First-principles data

TiNbGe2Si2 in C2, (100) surface, 8.5 Å film | DFT-PBEsol (remark: doubtful: the k-mesh, or the interpolation on it, may be too coarse) | average DOS within approximately ±0.2 eV of the Fermi level 0.587 states/eV per atom
Mg4CdSe5 in Cm, neutral Mg vacancy (site 3 of 4), 30-atom cell, from the pure elements | PBE+D3(BJ) (remark: doubtful: it includes the strain energy of another functional's geometry) | E_f 5.3 eV
GaAlAsSb in No. 6, neutral antisite aluminum on the arsenic sublattice (Al_As) (site 1 of 4), calculated in a cell of 32 atoms | DFT-PBEsol (remark: doubtful: the moment doesn't fit the electron count, so bands are partly filled on this k-mesh) | total spin magnetic moment of the cell 1.461 μB | highest spin moment of any atom 0.103 μB
SnZnSi2O6 in No. 15, (001)-oriented surface, film 5.1 angstroms in thickness | DFT (r2SCAN) | mean nearest-neighbour distance 1.686 Å | slab thickness between the outermost nuclei 4.078 Å | min. internuclear distance 1.577 Å
TaCo2 in No. 227, platinum substitutional on cobalt (Pt_Co), substituted fraction x = 1/16 | SevenNet-l3i5 (machine-learned potential) | ΔE_sub -0.3 eV
BeSnP2 in No. 122, (110)-oriented surface, film 3.8 angstroms in thickness | r²SCAN+D3(BJ) | IP 5.7 eV
Hf3SSe5 in No. 8 | PBE+D3(BJ) | average layer spacing d_avg 6.050 Å
lanthanum orthotantalate (LaTaO4) in No. 119, (100)-oriented surface, film 8.0 angstroms in thickness | DFT-PBE | surface energy per unit area 0.4 J/m²